Q: What does DFT-r2SCAN give for tetragonal InGa3N4 in P-4m2?
A: The heat of formation is -0.47 eV atom⁻¹.

Q: What does PBEsol+D3(BJ) give for trigonal MgZn2F6 in P-31m?
A: The heat of formation is -2.66 eV atom⁻¹.

Task: estimate the DFT-PBEsol result for tetragonal AgPdZn2 in P4/mmm.
Answer: heat of formation -0.31 eV atom⁻¹

Q: What does DFT-PBEsol give for tetragonal BaLaCuS4 in I4mm?
A: The heat of formation is -1.47 eV atom⁻¹.

Q: What does DFT-HSE06 give for TaRu in Pnma (remark: doubtful: it includes the strain energy of another functional's geometry)?
A: The heat of formation is -0.40 eV atom⁻¹.

Task: estimate the DFT-PBEsol result for In5P2As2Sb in Cm.
Answer: heat of formation -0.16 eV atom⁻¹

Q: What does r²SCAN+D3(BJ) give for rock-salt HgO?
A: The heat of formation is -0.29 eV atom⁻¹.
Experimentally, HgO (yellow, orthorhombic, Pnma) has a formation enthalpy of -90.83 kJ/mol (298 K).

Task: estimate the DFT-PBEsol result for rhombohedral MgCd3Zn3Se7 in R3m.
Answer: heat of formation -0.68 eV atom⁻¹